Ta₄N₅ [I4/m, tetragonal] was studied in DFT (LDA), where its density ρ equals 13.55 g cm⁻³, its E_hull (compound itself excluded from the hull) equals 32 meV/atom and its DOS(EF) equals 0.17 per eV per atom.

Within DFT-r2SCAN, MgAl2Ge2 [P-3m1] is found to have a density ρ of 3.79 g cm⁻³, an E_hull (compound itself excluded from the hull) of -26 meV/atom, a cohesive energy (E_coh) of 3.46 eV per atom and a DOS(EF) of 0.09 per eV per atom.